{"compound": "low-density a-InGaZnO4 model with ρ = 5.24 g·cm⁻³", "system": "O atom (bonded to 1 In and 2 Ga at 1.84 to 2.14 Å), quenched structure 7, no defects", "method": "HSE06 on r²SCAN geometries", "remark": "such values missed their lab check; a learned potential made the glass", "C_Q(¹⁷O) [MHz]": 5.40}